First-principles data

A Ru dopant on a Zn site (RuZn) in wurtzite ZnO (space group P6_3mc, #186) (ground-state structure at each charge state q) was studied in HSEsol (remark: not checked against measurements), where its transition level above valence band (+1/0) equals 2.20 eV, its pressure coefficient of the transition level's height above the valence band (+1/0) equals -11 meV/GPa and its pressure coefficient of the transition level's depth below the conduction band (+1/0) equals 25 meV/GPa. A Mg interstitial (Mg_i) in inverse spinel Zn2SnO4 (space group P4_122, #91) was studied in DD-RSH-CAM + a hydrogenic model with r2SCAN's band mass (remark: a lower state may be missing; the host's gap may be too wide; this method missed its lab check), where its transition level above valence band (+1/0) equals 4.75 eV and its transition level below conduction band (+1/0) equals 0.03 eV. Within HSE06 (partly with r2SCAN force constants) + T-matrix and Boltzmann transport, a Zr dopant on an Al site (ZrAl) in α-Al2O3 (charge state +1, free-carrier scattering neglected, defect concentration 1 × 10²⁰ cm⁻³) (remark: the same calculation in r2SCAN missed its lab check on dopants that give free carriers; the defect's scattering is probably a little low) is found to have a mean phonon-defect scattering rate from the force-constant change alone (2 THz) of 0.47 ns⁻¹, a mean phonon-defect scattering rate from the force-constant change alone (3 THz) of 2.7 ns⁻¹, a mean phonon-defect scattering rate from the force-constant change alone (4 THz) of 11 ns⁻¹, a mean phonon-defect scattering rate from the force-constant change alone (6 THz) of 140 ns⁻¹, a mean phonon-defect scattering rate from the force-constant change alone (8 THz) of 120 ns⁻¹ and a mean phonon-defect scattering rate from the force-constant change alone (12 THz) of 120 ns⁻¹. MoN(CO)2 on β-Mo2N(001) with both Mo and N atoms in the terminating layer was studied in rev-vdW-DF2 (remark: some starts fell apart, so it may be short-lived), where its Mo-O bond length within the adsorbate equals 2.27 Å, its longest C-O bond length within the adsorbate equals 1.26 Å and its Mo-N bond length within the adsorbate equals 1.90 Å.